Computed values

Task: estimate the r²SCAN result for an O atom (bonded to 2 In, 1 Ga and 1 Zn; 3.82 Å from the defect) at interstitial H (charge -1; as a hydroxyl; nearest metals Ga at 2.5 Å, Ga at 2.6 Å, Zn at 2.6 Å, In at 2.7 Å and Ga at 2.8 Å) in melt-quenched amorphous InGaZnO4 (quench rate 270 K/ps) (remark: not checked against measurements; a learned potential made the glass; it may ionize in a larger cell; metals trap two of the electrons, and in HSE06 such forms are almost never as stable as charge +1; includes a lasting rearrangement of the glass; without the cell's charged background, about 0.2 eV higher per unit of positive charge; with the core hole its sign may differ).
Answer: ΔE_B(O 1s, initial state) with respect to the pristine-film O average 0.57 eV and initial-state contribution to the O 1s binding energy shift, referenced to the same atom with no defect present 0.07 eV